Simulation summary

1. Ni-Ag-Cu compound Ni$_2$Ag$_3$Cu$_{11}$ (P3m1, trigonal): LDA E$_f$ 0.11 eV per atom
2. Ge2Y2Te5 (P-3m1): rev-vdW-DF2 E$_f$ -0.79 eV per atom
3. Ba2AlTaO6 (Fm-3m), started as R-3: PBEsol E$_f$ -3.12 eV per atom
4. SiO2 (P6422): MACE-MPA-0+D3(BJ) (machine-learned potential) E$_f$ -2.99 eV per atom; vs experiment: SiO2 (alpha, P3121): formation enthalpy -910.94 kJ/mol (298 K)